First-principles data

[transition-state theory on optB88-vdW//r2SCAN+rVV10] bare TiN(100), reaction Ru(tmm)(CO)3 → Ru(tmm)(CO)2* + CO* (Ru(tmm)(CO)3 = tricarbonyl(trimethylenemethane)ruthenium) at a full inhibitor layer of trimethoxy(propyl)silane (bound by Si(nPr)(OMe)3 → SiC5H13O2* + CH3O*; 1.7 per nm²), 1.78 nm² cell, gas at 10 Pa (remark: not checked against measurements; its electronic state is in doubt; no saddle was found; the product can fall back, so it assumes a further step that takes 1 s; the products lie above the transition state; with estimated vibrations): log10 of net reaction events per site per second at 150 °C, disregarding competing reactions = -14.0, log10 of net reaction events per site per second at 250 °C, disregarding competing reactions = -13.9, log10 of net reaction events per site per second at 350 °C, disregarding competing reactions = -13.9
[RPBE//r2SCAN+rVV10] fluorinated bixbyite In2O3(111), with 3.4 F per nm², reaction In(HCOO)* + 2 F* → In vacancy + InF2(HCOO)(g) at a top In atom (originally bonded to 3 O and 3 F), 1.78 nm² cell (remark: not checked against measurements; a state may be metastable): etch product desorption energy = 2.97 eV
[LAK on r2SCAN geometries] amorphous In-Ga oxide (In:Ga = 3:1), O atom (bonded to 4 In at 2.09 to 2.39 Å), defect-free, quenched sample 1 (remark: such values missed their lab check; a learned potential made the glass): ¹⁷O quadrupolar coupling constant C_Q = 2.88 MHz
[ωB97M-V//r2SCAN+rVV10] a-HfO2 with an OH site density of 6.7 sites/nm², reaction O-H* + Hf(NEtMe)4 → O-Hf(NEtMe)3* + HNEtMe (Hf(NEtMe)4 = tetrakis(ethylmethylamido)hafnium) at a full inhibitor layer of butanethiol (bound by BuSH + OH* → C4H9S* + H2O; 3.3 per nm²), less one molecule per cell,, 1.19 nm² supercell (remark: not checked against measurements; one patch of a glass that a learned potential made): transition-state energy relative to the separated reactants = -1.14 eV, Ea from the adsorbed state = 0.18 eV, change in transition-state energy due to the inhibitor (inhibited − uninhibited, most favorable site on each) = 1.11 eV, reaction energy to the adsorbed products, relative to the separated reactants = -1.98 eV, net reaction energy with reactants and products at infinite separation = -1.61 eV
[rev-vdW-DF2] loss of one H atom from adsorbed Ti(CH3)2 to the surface, forming Ti(CH2)(CH3)* and H*, on Si-terminated TiSi2 (C54) (111): breaking C-H bond distance at the TS = 1.77 angstrom, magnitude of the TS imaginary frequency with the slab atoms held fixed = 687 cm^-1, Bader charge on the adsorbate in the transition state (net) = -0.85 e, zero-point energy correction to the forward activation energy = -0.14 eV
[HSE06 on r2SCAN geometries] amorphous Ga-Zn mixed oxide with a molar Ga-to-Zn ratio of 5:1, Ga atom (neighbours O at 1.94, 1.94, 1.97 and 2.11 Å; H at 1.55 Å; nearest metal Ga at 2.88 Å; 1.55 Å from the defect) at interstitial H (charge -1; as H on metal; nearest metals Ga at 1.6 Å, Ga at 2.4 Å, Ga at 2.9 Å, Ga at 3.0 Å and Zn at 3.1 Å) (remark: such values missed their lab check; a learned potential made the glass; usually not the lowest form at this charge): ⁷¹Ga C_Q = -36.5 MHz, EFG asymmetry parameter η = 0.74
[ωB97M-V/SMD//B3LYP-D4] first transition state in the aqueous cleavage of the Si-O bond of Si(CH3)2F-OSiH3 (a cluster model of a low-k organosilicate) by acid hydrolysis with H3O⁺, 3 further explicit waters, etchant at 1 mol/L, associative path; at this point: Si-O forms and 2 H transfers: Wiberg bond index (WBI) for the Si-O bond to the departing group = 0.44, IAO partial charge of the central Si = 1.70 e, leaving-oxygen IAO charge = -0.88 e, WBI of the forming Si–O bond = 0.32
[HSE06 on r2SCAN geometries] melt-quenched amorphous InGaZnO4 (quench rate 3 K/ps), In atom (neighbours O at 2.06, 2.11, 2.21, 2.30, 2.33 and 2.34 Å; nearest metal Ga at 3.10 Å; 2.89 Å from the defect) at interstitial H (charge 0; as H on metal; nearest metals Zn at 1.7 Å, Ga at 2.1 Å, Ga at 2.6 Å, In at 2.9 Å and In at 3.3 Å) (remark: a learned potential made the glass; the structure isn't a minimum in HSE06; this method's Ga and In couplings were 30 to 70% too small in two measured radicals; the isotropic part lacks core polarization; this form is never the stable one in HSE06): ¹¹⁵In isotropic hyperfine coupling constant = -50.8 MHz, principal value of A(¹¹⁵In) with the smallest magnitude = -49.8 MHz, ¹¹⁵In hyperfine coupling tensor principal component (intermediate in magnitude) = -50.5 MHz, largest-magnitude principal value of the ¹¹⁵In hyperfine tensor = -52.0 MHz
[rev-vdW-DF2] F-precovered Mo(110) (10.7 F per nm²) with adsorbed HCOOH, surface cell area 1.12 nm² (remark: the layer rearranges into a higher form than its reference, and a lower one may exist; the layer has a lower arrangement that the search missed): Bader charge on the adsorbate (net) = -0.85 e, ΔWF on adsorption = -0.18 eV, wavenumber of the stiffest harmonic adsorbate mode = 3483 cm^-1
[rev-vdW-DF2] the reaction Ru(C6H6)(chd)* → Ru(chd)* + C6H6* on Ru(0001) precovered with 7.5 O per nm², 1.59 nm² cell, chd: 1,3-cyclohexadiene (remark: this method missed its lab check on clean surfaces' barriers; DFT didn't follow the whole path; the saddle is mainly another motion than the bond's breaking): activation energy from the adsorbed reactant = 1.20 eV
[HSE06] fluorine interstitial (F_i) in a-In-Ga-Zn-O with In:Ga:Zn = 2:2:1, fluoride site at q = -1, F–In bond lengths 2.19, 2.25 and 2.56 Å, EF at the CBM, referenced to ½F2 (remark: a learned potential made the glass; not checked against measurements; one site in one model; includes a lasting rearrangement of the glass): defect formation energy, q = -1 = -3.39 eV
[transition-state theory on optB88-vdW//r2SCAN+rVV10] bare copper(111), reaction EtSH → SEt* + H* (by S-H scission; EtSH = ethanethiol), lateral cell area 0.88 nm², under 10 Pa of gas (remark: r2SCAN+rVV10 missed its lab check on sticking probabilities; assumes that the H is carried off): log10 of net reaction events per site per second at 150 °C, disregarding competing reactions = 4.1, log10 of net reaction events per site per second at 250 °C, disregarding competing reactions = 3.6, log10 of net reaction events per site per second at 350 °C, disregarding competing reactions = 3.2, log10 of net reaction events per site per second at 450 °C, disregarding competing reactions = 3.0
[r2SCAN+SOC] SrAg2Ge2 (I4/mmm, #139) (remark: not checked against measurements): ħ²ω_p² (Drude, E ∥ a) = 23.4 eV², (ħω_p,c)² = 36.6 eV²
[HSE06 on r2SCAN geometries] amorphous indium gallium zinc oxide with an atomic ratio of In:Ga:Zn = 1:1:2, O atom (bonded to 1 In, 1 Ga and 1 Zn; to 1 In, 1 Ga and 2 Zn without the defect; 2.91 Å from the defect) at interstitial H (charge -1; as a hydroxyl; nearest metals Zn at 2.3 Å, Zn at 2.5 Å, Zn at 2.6 Å, In at 2.9 Å and Zn at 2.9 Å) (remark: such values missed their lab check; a learned potential made the glass; it may ionize in a larger cell; metals trap two of the electrons, and in HSE06 such forms are almost never as stable as charge +1; includes a lasting rearrangement of the glass; the sign means little, as η is near 1): ¹⁷O quadrupolar coupling constant C_Q = 4.12 MHz
[HSE06] wurtzite ZnO:In with 4.17% cation-site substitution and 2.08% of cation sites vacant for charge compensation, fully relaxed, single Zn45In2O48 SQS (remark: not checked against measurements): cell length a = 3.268 angstrom, c = 5.219 angstrom
[optB88-vdW//rev-vdW-DF2] CHC adlayer on the Mo/N-terminated β-Mo2N(001) surface, surface cell area 1.08 nm² (remark: not checked against measurements; the surface itself rearranges; a forced packing, past saturation): average formation energy per adsorbate with respect to CH4 and H2 gases, 13.0 adsorbates/nm² = 3.76 eV
[harmonic transition-state theory on rev-vdW-DF2] the reaction WF6* + SiI3* → WF5* + SiFI3* on Si-terminated tetragonal WSi2(112) (remark: this method missed its lab check on barriers; DFT didn't follow the whole path; further bonds break past the saddle): 200 °C forward rate constant per site at unit coverages, log10(k/s⁻¹) = 3.0, 300 °C forward rate constant per site at unit coverages, log10(k/s⁻¹) = 4.7, 400 °C forward rate constant per site at unit coverages, log10(k/s⁻¹) = 5.8, log10 of the backward rate constant in site⁻¹ s⁻¹ at 300 °C and unit coverages = 7.0
[HSE06 ΔSCF on r2SCAN geometries] amorphous In-Ga mixed oxide with a molar In-to-Ga ratio of 1:1, In atom (neighbours O at 2.09, 2.14, 2.22, 2.22, 2.26 and 2.27 Å; nearest metal In at 3.26 Å), melt-quench model no. 3, without defects (remark: not checked against measurements; a learned potential made the glass): In 3d core-level binding energy shift relative to the In average in the defect-free film = -0.21 eV
[ωB97X-D3(BJ)] gaseous Al(SH)2, name: bis(sulfanyl)aluminium: distance between the central Al atom and a coordinating S atom = 2.188 angstrom, bond angle ∠(S–Al–S) = 114 degrees
[scalar-relativistic CCSD(T)] Mo–Pt pair (neutral atoms, isolated), zero of energy at infinitely separated atoms, lowest electronic state obtained (remark: not checked against measurements): interatomic potential energy U(r) at r = 0.4 Å = 7508.5 eV, interatomic potential energy U(r) at r = 0.45 Å = 5228.5 eV, interatomic potential energy U(r) at r = 0.5 Å = 3704.2 eV, interatomic potential energy U(r) at r = 0.6 Å = 2005.6 eV, interatomic potential energy U(r) at r = 0.7 Å = 1159.7 eV, interatomic potential energy U(r) at r = 0.8 Å = 682.4 eV
[r²SCAN] β-Ga2O3 (C2/m) with Si on 4.17% of the Ga sites (1.6×10²¹ cm⁻³), periodic array of neutral dopants, site beside 4 O, at the undoped r2SCAN lattice, site symmetry m (remark: not checked against measurements): lattice strain along a if the cell were freed = 0.449 %, lattice strain along b if the cell were freed = -0.078 %, lattice strain normal to a and b if the cell were freed = -0.041 %, linear lattice strain per unit dopant concentration = 0.69 Å³, calculated lattice-strain component of ΔEg upon doping = -0.026 eV
[PBEsol on HSE06 geometries] hexagonal La2O3 (P-3m1, #164), interstitial H atom neighboring an interstitial H atom (H(i)–H(i)), charge -1, spin 1/2, about C2 symmetry, nucleus: La with 7 O at 2.35 to 2.87 Å and 1 H at 2.66 Å, 4.78 Å from the atom with the most spin, mean of 2 alike (remark: this charge is never the stable one): spin density integrated over the atom's Voronoi cell = 0.005 electrons
[PBEsol ΔSCF on r2SCAN geometries] wurtzite GaN (P63mc), F on N's site next to interstitial F, charge +1, atom: Ga with 3 N at 1.90 to 1.91 Å and 1 F at 1.93 Å, 1.9 Å from the defect (remark: such values missed their lab check, which had only other elements): EB(Ga 2p) − EB(Ga 2p, perfect crystal) = 0.96 eV
[harmonic transition-state theory on rev-vdW-DF2] dissociation of adsorbed AlHI into adsorbed AlI and H on the Al/Sc-terminated Al3Sc(111) surface (remark: this method missed its lab check on barriers; no saddle, as the path falls straight to the products): log10(kf/s⁻¹) at 200 °C = 9.1, log10(kf/s⁻¹) at 300 °C = 9.8, log10(kf/s⁻¹) at 400 °C = 10.3, log10 of the backward rate constant in site⁻¹ s⁻¹ at 300 °C and unit coverages = 8.5
[r²SCAN] 4H-SiC, F dopant on a C site neighboring antisite Si on the C sublattice (F(C)–Si(C)), 4H polytype, charge +3, C1 symmetry, atom: the defect's F, with 2 Si as neighbours (remark: the structure may be metastable in r2SCAN): highest single-atom vibrational wavenumber with all other atoms frozen = 361 cm^-1, middle principal Einstein frequency of the atom with the rest of the lattice held fixed = 265 cm^-1, Einstein wavenumber along the softest principal axis (all other atoms fixed) = 230 cm^-1
[binary-encounter-Bethe (BEB) theory on Hartree-Fock orbitals with an ωB97M-V threshold] gaseous Si(OMe)4, name: tetramethoxysilane (remark: not checked against measurements): total EI cross section (100 eV) = 19.0 Å², total EI cross section (200 eV) = 15.8 Å², total EI cross section (500 eV) = 9.62 Å², total EI cross section (1000 eV) = 5.91 Å²
[r2SCAN+rVV10] dimer-reconstructed Si(100)-(2×1) surface with each dimer atom capped by one H, etch step (*Si)2(*SiH)Si(OH) + H2O(g) → (*Si)2Si(OH)2 + *SiH2 (H2O breaking the Si-Si dimer bond), 1.18 nm² surface cell: new Si–O bond length in the product = 1.65 angstrom, new Si–H bond length in the product = 1.48 angstrom
[RPBE on rescaled r2SCAN geometries] Pd2Si (P-62m, #189), suspended (0001)-oriented film, 0.19 nm in thickness,, 1 atomic layer, both faces Pd/Si-terminated and cut 1.75 Å above the next Pd/Si layer, 300 K, current along [1-100] (remark: not checked against measurements): Sharvin conductance per unit width with EF shifted by -0.2 eV = 2.29 G₀/nm, Sharvin conductance per unit width with EF shifted by -0.1 eV = 2.54 G₀/nm, Sharvin conductance per unit width with EF shifted by +0.1 eV = 3.49 G₀/nm, Sharvin conductance per unit width with EF shifted by +0.2 eV = 3.83 G₀/nm
[r2SCAN + T-matrix and Boltzmann transport] cubic AlP, B dopant on a P site (B(P)), 1×10²⁰ cm⁻³ of defects in the -2 charge state, neglecting phonon-carrier scattering (remark: this method missed its lab check on dopants that give free carriers; the defect's scattering is probably a little low): defect contribution to the mean phonon scattering rate at 1 THz = 0.028 ns⁻¹, defect contribution to the mean phonon scattering rate at 1.5 THz = 0.16 ns⁻¹, defect contribution to the mean phonon scattering rate at 2 THz = 0.51 ns⁻¹, defect contribution to the mean phonon scattering rate at 3 THz = 2.4 ns⁻¹, defect contribution to the mean phonon scattering rate at 4 THz = 14 ns⁻¹, defect contribution to the mean phonon scattering rate at 6 THz = 47 ns⁻¹
[PBE0-D3(BJ)//ωB97X-D3(BJ)] gas-phase dissociative electron attachment e⁻ + Hf(MeCp)2(OMe) → Hf(MeCp)2 + OCH3⁻ (remark: not checked against measurements; a ground state's spin is unsure): 0 K thermochemical threshold energy = 3.50 eV
[r²SCAN] heavily scandium-doped ZnO (P63mc, 2.78% of the zinc replaced, 1.2×10²¹ dopant atoms/cm³), neutral dopants in a periodic supercell, lattice constants fixed at the undoped r2SCAN values, 3m site symmetry (remark: not checked against measurements): avg. NN bond length at the Sc atom = 1.992 angstrom, min. NN distance of Sc = 1.989 angstrom, largest distance from Sc to a nearest neighbor = 2.001 angstrom, Sc off-center displacement = 0.04 angstrom, average bond length of the replaced host atom before doping = 1.973 angstrom
[HSE06] tetragonal (P42/nmc) HfO2 doped with 12.5 at.% Ce (cation basis), fully relaxed, single Hf28Ce4O64 SQS (remark: not checked against measurements; the tetragonal cell is distorted, and is tetragonal only on average): tr(ε∞)/3 = 4.61